First-principles data

Formula & System & Method & Remark & Result \\
\hline
Ga in place of one Si atom 1.9 Å below the Si-terminated NbSi2(10-12) surface & - & rev-vdW-DF2 & - & height of Ga above the clean surface's top atoms -1.94 Å; displacement of Ga from the lattice site 0.06 Å; distance from Ga to the nearest Si 2.53 Å; distance from Ga to the nearest Nb 2.62 Å; Bader charge of Ga -0.20 e; largest displacement of a host atom 0.07 Å \\
one gallium atom incorporated on the silicon sublattice in the outermost plane of the silicon-terminated (111) face of NiSi$_{2}$ & - & rev-vdW-DF2 & - & height of Ga above the clean surface's top atoms 0.20 Å; displacement of Ga from the lattice site 0.20 Å; distance from Ga to the nearest Ni 2.44 Å; distance from Ga to the nearest Si 2.75 Å; Bader charge of Ga 0.34 e; largest displacement of a host atom 0.04 Å \\
single substitutional Ga impurity in the surface plane of Pd(111) & - & rev-vdW-DF2 & - & height of Ga above the clean surface's top atoms -0.12 Å; displacement of Ga from the lattice site 0.12 Å; distance from Ga to the nearest Pd 2.65 Å; Bader charge of Ga 0.60 e; largest displacement of a host atom 0.04 Å \\
Ga in place of one Ni atom 3.8 Å below the Ni-terminated δ-Ni2Si(100) surface & axes b < a < c, Ga relaxes off the site & rev-vdW-DF2 & a host atom moved far off its site & height of Ga above the clean surface's top atoms -1.80 Å; displacement of Ga from the lattice site 2.00 Å; distance from Ga to the nearest Ni 2.33 Å; distance from Ga to the nearest Si 2.49 Å; Bader charge of Ga 0.34 e; largest displacement of a host atom 1.30 Å \\
Ga in place of one Mo atom 0.6 Å below the Si-terminated Mo3Si(110) surface & - & rev-vdW-DF2 & - & height of Ga above the clean surface's top atoms -0.46 Å; displacement of Ga from the lattice site 0.22 Å; distance from Ga to the nearest Si 2.61 Å; distance from Ga to the nearest Mo 2.69 Å; Bader charge of Ga 0.20 e; largest displacement of a host atom 0.10 Å \\
single Ga impurity on a lattice site in the uppermost plane of the stepped (211) surface of Ir & - & rev-vdW-DF2 & - & height of Ga above the clean surface's top atoms 0.13 Å; displacement of Ga from the lattice site 0.13 Å; distance from Ga to the nearest Ir 2.73 Å; Bader charge of Ga 0.51 e; largest displacement of a host atom 0.04 Å \\
single substitutional Ga impurity in the surface plane of Cu(111) & - & rev-vdW-DF2 & - & height of Ga above the clean surface's top atoms 0.26 Å; displacement of Ga from the lattice site 0.26 Å; distance from Ga to the nearest Cu 2.57 Å; Bader charge of Ga 0.21 e; largest displacement of a host atom 0.02 Å \\